We ran DFT-PBE on indium monophosphide (InP) (under biaxial strain of +0.75% in the (111) plane) and found that its strain energy E_s is 0.968 meV per atom and its average in-plane normal stress (+ tensile, − compressive) is 0.963 GPa.
We ran GW (G₀W₀@PBE) on GaBP2 (P-4m2) and found that its calculated band-gap energy is 1.1 eV.
When ZrWSi (P3m1, #156) is calculated with DFT-PBEsol, the Debye temperature (elastic) is 252.5 K.
When WVN (R3m) is calculated with DFT (r2SCAN), the formation energy per atom is -0.5 eV per atom.